First-principles data

Au7 Bi2 Cd1 Pd8 (Cm)
functional: MACE-MPA-0 (machine-learned potential)
bulk modulus: 121 GPa

Ge2TeSe (P4/mmm)
functional: SCAN
remark: doubtful: it includes the strain energy of another functional's geometry
excess enthalpy over a mechanical mixture of Fm-3m GeTe and Fm-3m GeSe: 31.25 meV/atom

Ag1 P2 Sc1 Se6 (P-31c), sheet, layer count 1
functional: HSE06+D3
computed energy gap: 2.7 eV

KNaNb2O6 (Pm), Sr substituting for K, 1 in 4
functional: r2SCAN meta-GGA
remark: doubtful
ΔE$_{sub}$: -2.3 eV

MoFePtNi (I-4m2)
functional: r2SCAN meta-GGA
remark: doubtful
volume: 13 Å³/atom

Cu1 Pt2(001) surface (I4/mmm), 22.3 Å thick
functional: HSE12
density of states N(E) averaged over approximately E$_{F}$ ± 0.2 eV: 0.559 states/eV per atom

In3 Pu1 (Pm-3m), neutral vacant Pu site, calculated in a cell of 32 atoms
functional: BEEF-vdW
density of states N(E) averaged over approximately E$_{F}$ ± 0.4 eV: 1.428 states/eV per atom
spin polarization near E$_{F}$: -0.08 %
total spin moment per cell: 4.692 μ_B
maximum site-projected spin moment: 5.552 μ_B

L-Mg$_{2}$NF(001) surface, 10.0 Å thick
functional: DFT (PBEsol)
electron affinity χ: 2.3 eV

ordered NbS$_{0.5}$Se$_{1.5}$ (P-6m2), Ta-for-Nb substitution (site 1 of 3), 1-in-12 replacement
functional: DFT-LDA
density of states N(E) averaged over approximately E$_{F}$ ± 0.4 eV: 0.742 states/eV per atom

MgZn4S4Se (Imm2), Li substituting for Mg, 1 in 5
functional: r2SCAN meta-GGA
unit-cell edge length a: 3.873 Å
cell length b: 3.862 Å
cell parameter along the c axis: 27.62 Å
⟨d$_{NN}$⟩ (dopant site, 4-fold coordination): 2.398 Å
volumetric strain based on volume per atom: -0.615 %

Cr (Pm-3n), Ru substituting for Cr (12-fold site), 1 in 32
functional: r2SCAN+rVV10
remark: doubtful: it includes the strain energy of another functional's geometry
ΔE$_{sub}$: 0.0 eV

BaAuZnIn (R3m), (11-20) surface, 9.1 Å film
functional: optPBE-vdW
work function Φ: 3.3 eV

Al2 C1 Mn2 Y1 (P4/mmm), neutral vacant Mn site, 24 atoms per supercell, pure elements as reference
functional: DFT (PBEsol)
remark: doubtful
ΔE$_{f}$: 2.0 eV

Mg1 Pd2 (Pnma)
functional: rev-vdW-DF2
density of states N(E) averaged over approximately E$_{F}$ ± 0.4 eV: 0.369 states/eV per atom

Cu1 V3 (Cmmm)
functional: r2SCAN+D3(BJ)
volume: 12 Å³/atom

CdSnO3 (R3c)
functional: DFT (PBEsol)
elastic tensor component C$_{33}$: 195.2 GPa
elastic tensor component C$_{44}$: 71.87 GPa
maximum zone-centre phonon frequency ω$_{max}$ of the modelled cell: 675.6 1/cm
Poisson's ratio ν$_{H}$ in the Hill approximation: 0.308
polycrystalline longitudinal sound velocity: 5.903 km s⁻¹
polycrystalline transverse sound velocity: 3.109 km s⁻¹
experiment: CdSnO3 (perovskite structure, Pnma): longitudinal speed of sound = 6.33 km/s (polycrystal), transverse speed of sound = 3.38 km/s (polycrystal)

MgAuSb (F-43m), (110) surface, 13.7 Å film
functional: r2SCAN meta-GGA
work function Φ: 4.0 eV

Br2 Cu1 Li4 N1(100) surface (Immm), 9.1 Å thick
functional: r2SCAN+D4
work function Φ: 3.2 eV

Sb1 Ta1 Ti1(001) surface (I4/mmm), 14.3 Å thick
functional: DFT (PBEsol)
surface energy per unit area: 0.9 J/m^2

MoPd2Ge3 (Pmc21), neutral Pd-on-Ge antisite (next to 2 Ge, 1 Mo and 5 Pd), 24-atom cell, from the pure elements
functional: PET-MAD-S 1.6 (machine-learned potential)
ΔE$_{f}$: 1.0 eV

Pd1 Yb1 Zn1(001) surface (Pnma), 11.7 Å thick
functional: PET-OMat-S (machine-learned potential)
surface energy per unit area: 1.2 J/m^2

Co4 Cu1 Se8(001) surface (F-43m), 14.6 Å thick
functional: MACE-MPA-0 (machine-learned potential)
surface energy per unit area: 0.4 J/m^2

VRu3 (Pm-3m), (111) surface, 13.0 Å film
functional: HSE06 hybrid DFT
computed energy gap: 0.0 eV

ordered Hg$_{0.5}$Zn$_{0.5}$Se$_{0.75}$Te$_{0.25}$ (P-4m2), neutral Se-on-Te antisite, calculated in a cell of 32 atoms
functional: HISS
computed occupied-unoccupied gap: 0.807 eV

K2 Li4 Lu1 Sb4 Sc1 (C2/m)
functional: r2SCAN meta-GGA
remark: doubtful: it includes the strain energy of another functional's geometry
ΔH$_{f}$: -0.8 eV/atom

B1 Mg2 Pt6 (P4/mmm), neutral O interstitial, calculated in a cell of 36 atoms
functional: HSE06 hybrid DFT
density of states N(E) averaged over approximately E$_{F}$ ± 0.4 eV: 0.470 states/eV per atom

Pb2RuBiO6 (P21/c), (001) surface, 12.5 Å film
functional: DFT-LDA
remark: not the ground state
density of states N(E) averaged over approximately E$_{F}$ ± 0.2 eV: 0.507 states/eV per atom
spin polarization near E$_{F}$: 0.24 %
maximum site-projected spin moment: 1.286 μ_B

Y4Bi3 (I-43d)
functional: HSE06 hybrid DFT
density of states N(E) averaged over approximately E$_{F}$ ± 0.4 eV: 0.866 states/eV per atom

In2GaP3 (P-4m2)
functional: HSE06 hybrid DFT
computed energy gap: 1.6 eV

Ca2NiSn2 (C2/m), neutral Ni vacancy, 30-atom cell, from the pure elements
functional: DFT (PBEsol)
ΔE$_{f}$: 1.0 eV

Cu1 S1 Sc1 Se2 Sr1(110) surface (Cmcm), 11.2 Å thick
functional: DFT (PBEsol)
surface energy per unit area: 0.7 J/m^2

clausthalite (lead selenide), vanadium-for-Pb substitution, 1-in-16 replacement
functional: DFT (PBEsol)
remark: doubtful: the moment doesn't fit the electron count, so bands are partly filled on this k-mesh
total spin moment per cell: 2.75 μ_B
maximum site-projected spin moment: 2.325 μ_B